Computed values

C28H20N2 (space group P-1, #2) by r²SCAN+rVV10 -> valence-band separation Ev1 − Ev2 1.12 eV
Ba3AlS4Br (space group Pnma, #62) by r²SCAN+rVV10 -> valence-band separation Ev1 − Ev2 0.00 eV
SrRh2P2 (space group P3221, #154) by r2SCAN -> valence-band separation Ev1 − Ev2 0.00 eV
CsMg2P3O10 (space group Pbcn, #60) by r2SCAN -> valence-band separation Ev1 − Ev2 0.00 eV
Hg2ZrS2 (space group P-3m1, #164) by r²SCAN+rVV10 -> valence-band separation Ev1 − Ev2 0.96 eV
RbBiSeS (space group R3m, #160) by r²SCAN+rVV10 -> valence-band separation Ev1 − Ev2 0.42 eV
CaP6N12H4 (space group Cmce) by r2SCAN -> valence-band separation Ev1 − Ev2 0.00 eV
C22H16N2O (space group P1) by r²SCAN+rVV10 -> valence-band separation Ev1 − Ev2 0.67 eV
K2Na2SeS (space group P4mm, #99) by r²SCAN+rVV10 -> valence-band separation Ev1 − Ev2 0.00 eV
RbK2OBr (space group P4/mmm, #123) by r²SCAN+rVV10 -> valence-band separation Ev1 − Ev2 0.08 eV
TlSr2Nb3O10 (space group P4/mmm, #123) by r2SCAN -> valence-band separation Ev1 − Ev2 0.00 eV
CsNa2LiH4 (space group Cmcm, #63) by r2SCAN -> valence-band separation Ev1 − Ev2 0.14 eV
alumotantite (AlTaO4) by r2SCAN -> valence-band separation Ev1 − Ev2 0.00 eV
Fr2NaLaBr6 (space group Fm-3m, #225) by r²SCAN+rVV10 -> valence-band separation Ev1 − Ev2 0.00 eV
Ag4GeTe3 (space group Cc) by r²SCAN+rVV10 -> valence-band separation Ev1 − Ev2 0.09 eV
Pb3Ga3Ge2SbO14 (space group P321) by r2SCAN -> valence-band separation Ev1 − Ev2 0.00 eV